First-principles data

monoclinic Ga₂Ag₂STe₃ [C2], 3 GPa / PBEsol (remark: without LO-TO splitting) / highest optical phonon frequency at Γ 338 cm⁻¹
trigonal Sm₂BaO₃ [P-3m1] / PBEsol / lowest ω_opt(Γ) (< 0 if imaginary) 78.18 cm⁻¹
tetragonal Ga₂CdZr [P4/mmm] / r2SCAN (remark: without LO-TO splitting) / highest optical phonon frequency at Γ 213 cm⁻¹
orthorhombic WNbB₂ [Amm2] / PBEsol / electron-phonon interaction constant lambda 0.530 / 300 K electron mean free path 7.776 nm
tetragonal ZnHg₂Be₂S₅ [I-4m2] / PBEsol (remark: without LO-TO splitting) / highest optical phonon frequency at Γ 563 cm⁻¹
trigonal ZnHgSeTe [P3m1] / MS-PBEl (remark: doubtful: it includes the strain energy of another functional's geometry) / formation enthalpy -0.33 eV per atom
Hf2MoIn [P4/mmm], at 4 GPa / PBEsol / theoretical energy gap 0.00 eV
tetragonal Sr₄PBiO [I4mm] / PBEsol / volume per atom 28.5 A^3/atom